{"formula": "Mg3Cd3Se5Te", "sg": "No. 156", "xc": "HSE06", "theoretical widest gap in the density of states around EF [eV]": 1.369, "theoretical HOMO-LUMO gap [eV]": 1.369}
{"formula": "AuCuNi3Sn2", "sg": "No. 8", "case": "(010) facet, 3.9 Å thick layer", "xc": "PBEsol", "vacuum work function [eV]": 4.58}
{"formula": "ZrPd5As", "sg": "No. 123", "case": "Mo_{Zr} defect, 1 out of 4", "xc": "r²SCAN", "a-axis length [Å]": 4.018, "lattice parameter c [Å]": 7.036, "mean dopant-site bond length (CN = 12) [Å]": 2.811, "relative change in mean atomic volume [%]": -0.780}
{"formula": "rock-salt lanthanum nitride", "sg": "No. 225", "xc": "PBEsol+D3(BJ)", "theoretical band-gap energy [eV]": 0.00}
{"formula": "AuCoF6", "sg": "No. 2", "xc": "HSE12", "max. atomic spin moment ms [μ_B]": 3.298}
{"formula": "Ba2MgPtO6", "sg": "Fm-3m", "xc": "HSE06", "DOS near EF (about ±0.4 eV) [states/eV per atom]": 0.580}
{"formula": "Tl3TaS4", "sg": "No. 217", "case": "Mo_{Ta} defect, 1 out of 4", "xc": "PBEsol", "cell spin magnetic moment [μ_B]": 0.997, "max. atomic spin moment ms [μ_B]": 0.590}
{"formula": "Ta4Mn6NiAu", "sg": "No. 164", "xc": "MACE-MPA-0 (machine-learned potential)", "mean atomic volume [Å³ per atom]": 13.7}
{"formula": "aluminum (Al)", "case": "(001)-oriented slab, thickness ~12 Å, Ni replacing the outermost Al atoms", "xc": "LDA", "DOS near EF (about ±0.2 eV) [states/eV per atom]": 0.567}
{"formula": "RbLuO2", "sg": "No. 194", "case": "(11-20) facet, 6.8 Å thick layer", "xc": "PBEsol", "surface energy γ [J/m2]": 0.89}
{"formula": "ordered Mg2.5Zn0.5Cu2", "sg": "No. 123", "xc": "MACE-MPA-0 (machine-learned potential)", "G_VRH [GPa]": 30.07, "Young's modulus (Voigt–Reuss–Hill average) [GPa]": 77.33, "second-order elastic constant C11 [GPa]": 81.82, "second-order elastic constant C12 [GPa]": 52.12, "second-order elastic constant C13 [GPa]": 51.42, "second-order elastic constant C33 [GPa]": 70.14}
{"formula": "Zr2AgAl2", "sg": "No. 127", "case": "(100) facet, 9.9 Å thick layer", "xc": "PBEsol", "surface energy γ [J/m2]": 1.97}